Ge migration by the vacancy mechanism in RhAl (Pm-3m) (on Al's site, paired with a vacancy of Al) was studied in optB86b-vdW on r2SCAN geometries (remark: the same calculation in r2SCAN missed its lab check; an upper bound), where its activation energy of diffusion at a fixed vacancy concentration equals 1.71 eV.

Within RPBE on r2SCAN geometries, vacancy-assisted palladium migration in MoSi2 (moly disilicide) (I4/mmm, No. 139) (on the Mo sublattice, in a pair with one Mo vacancy) (remark: the same calculation in r2SCAN missed its lab check; may not be converged with the cell's size; an upper bound) is found to have an activation energy of diffusion at a fixed vacancy concentration of 5.54 eV.

Vacancy-assisted copper migration in Ni2Si (dinickel silicide) (Pnma, No. 62) (replacing nickel, paired with a nickel vacancy, b the shortest and c the longest axis) was studied in RPBE on r2SCAN geometries (remark: the same calculation in r2SCAN missed its lab check), where its activation energy of diffusion at a fixed vacancy concentration equals 0.98 eV.

Vacancy-assisted platinum migration in ScAl (Pm-3m, No. 221) (on the Al sublattice, in a pair with one Al vacancy) was studied in r2SCAN meta-GGA (remark: this method missed its lab check; the whole cell distorts, so it may depend on the cell's size; an upper bound), where its activation energy of diffusion at a fixed vacancy concentration equals 2.46 eV.